Q: What does hybrid DFT (HSE06) give for the Auᵢ defect in zinc blende AlAs (space group F4̄3m, No. 216)?
A: The d_min(Au–Al), q = +1 is 2.50 Å, the d_min(Au–Al), q = 0 is 2.48 Å and the d_min(Au–Al), q = -1 is 2.48 Å.